[DFT (PBEsol)] monoclinic intermetallic Nb2W5 in C2/m, #12, -1.5% biaxial strain in the (010) plane: longest Nb bond length in the first coordination shell = 2.775 Å, out-of-plane strain ε_⊥ for the (010) orientation = 1.375 %
[PBE+D3(BJ)] trigonal PtSeTe in P3m1, #156, at 2 GPa: V/N = 21.2 Å³ per atom
[DFT (PBE)] monoclinic Ge2SiN4 in Cc, #9, -1.5% biaxial strain in the (010) plane: calculated E_g (direct) = 2.769 eV
[HSE06@PBE] SnHfSiO6 in P2: calculated E_g (direct) = 5.116 eV